DFT results

| Formula | Symmetry | Method | Heat of formation [eV per atom] | measured |
|---|---|---|---|---|
| rhombohedral Ni₂MnGeO₆ | R3, #146 | r2SCAN+U | -1.6 | - |
| Bi2MnSnS6 | Pmn21 | r2SCAN+rVV10 | -0.6 | - |
| monoclinic Al₂Te₃ (aluminum telluride) | C2/m, #12 | r2SCAN+rVV10 | -0.5 | Al2Te3 (phase not stated): formation enthalpy -78 kcal/mol (298 K, combustion microbomb calorimetry) |
| cubic HfOS (hafnium oxysulfide) | P2₁3, #198 | r2SCAN meta-GGA | -2.8 | - |